{"compound": "SnAlMg6", "space_group": "Amm2, No. 38", "method": "r²SCAN", "mean atomic volume [Å^3/atom]": 21.7}